Formula & Space group & System & Functional & Result \\
\hline
intermetallic Sc2RuPt & No. 225 & - & DFT-r2SCAN & density 9.54 g/cm³; energy above competing phases 16 meV/atom; cohesive energy 6.03 eV/atom; states at Fermi level 0.23 per eV per atom \\
MoGeSi & No. 129 & - & DFT-r2SCAN & density 7.66 g/cm³; energy above competing phases 41 meV/atom; cohesive energy 5.00 eV/atom; states at Fermi level 0.08 per eV per atom \\
RhO(OH) & P63mc & no spin & r2SCAN+rVV10 & density 6.14 g/cm³; cohesive energy 4.46 eV/atom \\
La3O (lanthanum oxide) & No. 139 & - & DFT-r2SCAN & density 6.34 g/cm³; energy above competing phases 42 meV/atom; cohesive energy 5.15 eV/atom; states at Fermi level 0.53 per eV per atom \\
intermetallic Ba3Mg4Ru2 & No. 140 & - & r2SCAN+rVV10 & density 4.31 g/cm³; energy above competing phases 336 meV/atom; cohesive energy 2.78 eV/atom; states at Fermi level 0.51 per eV per atom \\
Rh3SbTe2 & No. 63 & - & r2SCAN+rVV10 & density 9.75 g/cm³; energy above competing phases 41 meV/atom; states at Fermi level 0.51 per eV per atom \\
CaLa6ThC10 (calcium lanthanum thorium carbide) & No. 10 & - & DFT-PBEsol & density 6.09 g/cm³; energy above competing phases 47 meV/atom; states at Fermi level 0.42 per eV per atom \\
TaIrGe & P-62m & - & DFT-r2SCAN & density 15.91 g/cm³; energy above competing phases 304 meV/atom; cohesive energy 6.69 eV/atom; states at Fermi level 0.78 per eV per atom \\
NbMo6S8 (niobium molybdenum sulfide) & No. 2 & - & DFT-r2SCAN & density 5.48 g/cm³; energy above competing phases 44 meV/atom; cohesive energy 5.07 eV/atom; states at Fermi level 0.30 per eV per atom \\
WMn4Ni8Cd8 & P4/m & - & DFT-r2SCAN & density 8.38 g/cm³; energy above competing phases 185 meV/atom; cohesive energy 3.12 eV/atom; states at Fermi level 0.37 per eV per atom \\
Pt5Sb3 (platinum antimonide) & No. 55 & - & DFT-r2SCAN & density 14.37 g/cm³; energy above competing phases 138 meV/atom; cohesive energy 4.73 eV/atom; states at Fermi level 0.44 per eV per atom \\
Li2SiSe3 & No. 36 & - & r2SCAN+rVV10 & density 3.41 g/cm³; energy above competing phases 5 meV/atom; cohesive energy 3.69 eV/atom \\